DFT results

r²SCAN+rVV10 run on ordered W0.5Mo0.5S2 (Cmm2), (010) face, outermost layer 2 S, subsurface WMo finished: cleavage energy Ecl = 22.4 meV Å⁻², half the trace of the surface stress tensor (tensile positive) = 0.0 N/m
r²SCAN+rVV10 run on alpha-GeSe (Pnma), (100) surface, ending in Ge over Se finished: cleavage energy Ecl = 31.2 meV Å⁻², half the trace of the surface stress tensor (tensile positive) = 0.0 N/m
r²SCAN+rVV10 run on InSiSe3 (P-31m), (0001) face, outermost layer 3 Se, subsurface Si finished: cleavage energy Ecl = 17.5 meV Å⁻², half the trace of the surface stress tensor (tensile positive) = 0.0 N/m
r²SCAN+rVV10 run on C12H22CaO14 (calcium gluconate) (C2), (001) face, outermost layer H, subsurface O finished: cleavage energy Ecl = 20.6 meV Å⁻², half the trace of the surface stress tensor (tensile positive) = -0.1 N/m
r²SCAN+rVV10 run on InGeS3 (P-31m), (0001) face, outermost layer 3 S, subsurface Ge finished: cleavage energy Ecl = 16.9 meV Å⁻², half the trace of the surface stress tensor (tensile positive) = 0.0 N/m
r²SCAN+rVV10 run on BiSb2Te3 (P-3m1), (0001) face, outermost layer Te, subsurface Bi finished: cleavage energy Ecl = 19.8 meV Å⁻², half the trace of the surface stress tensor (tensile positive) = 0.2 N/m
r²SCAN+rVV10 run on Y3Zr2N4 (P-3m1), (0001) face, outermost layer Y, subsurface N and Zr finished: cleavage energy Ecl = 164.2 meV Å⁻², half the trace of the surface stress tensor (tensile positive) = 0.4 N/m
r²SCAN+rVV10 run on rucklidgeite (PbBi2Te4), (0001) face, outermost layer Te, subsurface Bi finished: cleavage energy Ecl = 19.3 meV Å⁻², half the trace of the surface stress tensor (tensile positive) = 0.1 N/m
r²SCAN+rVV10 run on PtNb8S20 (C2/m), (201) face, outermost layer a half layer of S, subsurface 2 S and S finished: cleavage energy Ecl = 23.2 meV Å⁻², half the trace of the surface stress tensor (tensile positive) = 0.0 N/m
r²SCAN+rVV10 run on PdTe2 (palladium ditelluride) (Cmce), (001) face, outermost layer Te, subsurface Pd finished: cleavage energy Ecl = 34.0 meV Å⁻², half the trace of the surface stress tensor (tensile positive) = 0.6 N/m
r²SCAN+rVV10 run on Bi6SnTe10 (R-3m), (0001) face, outermost layer Te, subsurface Bi, Te, Bi, Te, Te, Bi, Te and Sn finished: cleavage energy Ecl = 19.8 meV Å⁻², half the trace of the surface stress tensor (tensile positive) = 0.2 N/m
r²SCAN+U+rVV10 run on Mn(OH)Cl (Pnma), (001) face, outermost layer H, subsurface Cl finished: cleavage energy Ecl = 29.1 meV Å⁻², half the trace of the surface stress tensor (tensile positive) = 0.2 N/m
r²SCAN+rVV10 run on kawazulite (Bi2Te2Se), (0001) face, outermost layer Te, subsurface Bi finished: cleavage energy Ecl = 18.7 meV Å⁻², half the trace of the surface stress tensor (tensile positive) = 0.1 N/m
r²SCAN+rVV10 run on 1T-titanium diselenide (P-3m1), (0001) face, outermost layer Se, subsurface Ti finished: cleavage energy Ecl = 22.8 meV Å⁻², half the trace of the surface stress tensor (tensile positive) = 0.1 N/m
r²SCAN+rVV10 run on SiTe (silicon monotelluride) (Cmc21), (010) face, outermost layer Te, subsurface Si finished: cleavage energy Ecl = 20.3 meV Å⁻², half the trace of the surface stress tensor (tensile positive) = 0.1 N/m
r²SCAN+rVV10 run on LaScC (Pmmn), (001) surface, ending in La over C finished: cleavage energy Ecl = 70.7 meV Å⁻², half the trace of the surface stress tensor (tensile positive) = 0.9 N/m